Calculated properties

| Formula | System | Functional | Remark | Result |
|---|---|---|---|---|
| α-quartz SiO₂(101̄0) with 7.6 vicinal silanols per nm² | etch step (*O)3SiF + H2O(g) → (*O)2SiF(OH) + *OH (H2O breaking the Si-O back bond), in-plane cell area of 1.31 nm² | transition-state theory on rev-vdW-DF2//r²SCAN+rVV10 | r2SCAN+rVV10 missed its lab check on barriers | decadic logarithm of the barrier-crossing frequency per vacant site in s⁻¹ from the gas at 1 Torr and 250 °C -5.5; decadic logarithm of the barrier-crossing frequency per vacant site in s⁻¹ from the gas at 1 Torr and 600 °C -2.6; base-10 logarithm of the first-order rate constant in s⁻¹ for reaction of the adsorbed reactant at 25 °C -11.6; base-10 logarithm of the first-order rate constant in s⁻¹ for reaction of the adsorbed reactant at 250 °C -1.5; base-10 logarithm of the first-order rate constant in s⁻¹ for reaction of the adsorbed reactant at 600 °C 3.8 |
| (2×1)-reconstructed Ge(100) surface with each dimer atom capped by a single Br | etch step (*Ge)2(*GeBr)GeBr + HCl(g) → (*Ge)2GeBrCl + *GeHBr (HCl breaking the Ge-Ge dimer bond), in-plane cell area of 1.28 nm² | transition-state theory on HSE06-D3(BJ)//r²SCAN+rVV10 | r2SCAN+rVV10 missed its lab check on barriers | decadic logarithm of the barrier-crossing frequency per vacant site in s⁻¹ from the gas at 1 Torr and 25 °C -26.4; decadic logarithm of the barrier-crossing frequency per vacant site in s⁻¹ from the gas at 1 Torr and 250 °C -13.8; decadic logarithm of the barrier-crossing frequency per vacant site in s⁻¹ from the gas at 1 Torr and 600 °C -6.9; base-10 logarithm of the first-order rate constant in s⁻¹ for reaction of the adsorbed reactant at 25 °C -20.6; base-10 logarithm of the first-order rate constant in s⁻¹ for reaction of the adsorbed reactant at 250 °C -6.9 |
| β-Si₃N₄(0001) bearing 6.0 NH₂ groups and 6.0 NH groups per nm² | reaction N-SiH2(NEt2)* + NH2 → N-SiH2(NH2)* + NEt2 (ligand's substitution by a radical; following N-H* + SiH2(NEt2)2 → N-SiH2(NEt2)* + HNEt2; the grafted Si is bonded to one NH of the surface), surface supercell of 1.50 nm² | transition-state theory on HSE06-D3(BJ)//r²SCAN+rVV10 | not checked against measurements | log10 of the number of barrier crossings per second per free site from the gas at 1 Torr, 100 °C 1.0; log10 of the number of barrier crossings per second per free site from the gas at 1 Torr, 200 °C 1.2; log10 of the number of barrier crossings per second per free site from the gas at 1 Torr, 300 °C 1.3; log10 of the number of barrier crossings per second per free site from the gas at 1 Torr, 400 °C 1.4; log₁₀ of the first-order rate constant for crossing the barrier from the start of the path, in s⁻¹, at 100 °C 7.4; log₁₀ of the first-order rate constant for crossing the barrier from the start of the path, in s⁻¹, at 200 °C 8.2 |
| hydrogen-covered (111) surface of silicon | reaction GeH3SiH3(g) + H* → GeH3* + SiH4(g) (exchange with a surface group; the molecule's Ge atom gives one of its own H atoms to the leaving group, and takes the surface's) at a surface Si atom, simulation cell of area 1.15 nm² | transition-state theory on HSE06-D3(BJ)//r²SCAN+rVV10 with a ωB97M-V cluster correction | not checked against measurements | log10 of the number of barrier crossings per second per free site from the gas at 1 Torr and 400 °C -6.7; log10 of the number of barrier crossings per second per free site from the gas at 1 Torr and 600 °C -4.4; log10 of the number of barrier crossings per second per free site from the gas at 1 Torr and 800 °C -2.9; log10 of the number of barrier crossings per second per free site from the gas at 1 Torr and 1000 °C -1.9; log10 of the first-order rate constant in s⁻¹ for barrier crossing from the adsorbed state at 400 °C 1.7; log10 of the first-order rate constant in s⁻¹ for barrier crossing from the adsorbed state at 600 °C 4.3 |